DFT results

[HSE06 + spin-orbit coupling] GeP2Se6 (No. 146), conduction electrons: maximum PF/τ at 300 K = 9.2 ×10¹⁰ W/(m K² s), maximum PF/τ at 600 K = 20 ×10¹⁰ W/(m K² s), maximum PF/τ at 900 K = 25 ×10¹⁰ W/(m K² s)
[r2SCAN + spin-orbit coupling] beta-silver bismuth selenide, conduction electrons (remark: The undoped crystal's own electrons and holes change the coefficient by 10 μV/K or more up to 10¹⁸ per cm³ at 300 K, up to 10¹⁹ at 600 K and up to 10²⁰ at 900 K, and the second set's often at heavier doping and lower temperature too. Those values, of which some even have their sign reversed, hang on the gap, and on giving electrons and holes the same relaxation time. r2SCAN usually makes a gap too narrow. HSE06 gives these bands a gap of 0.38 eV): maximum PF/τ at 300 K = 5.9 ×10¹⁰ W/(m K² s), maximum PF/τ at 600 K = 27 ×10¹⁰ W/(m K² s), maximum PF/τ at 900 K = 60 ×10¹⁰ W/(m K² s)